{"formula": "TaBSe", "sg": "R-3m", "xc": "r²SCAN+rVV10", "average volume per atom [Å3/atom]": 15.0}
{"formula": "Bi3InO6", "sg": "#148", "case": "iron interstitial", "xc": "the study of a defect (r²SCAN, against HSE06's band edges)", "defect formation energy for a midgap Fermi level, minimized over the allowed atomic chemical potentials [eV]": 1.70, "ΔEf of the interstitial (EF at mid-gap, μ of the pure element) [eV]": 0.69}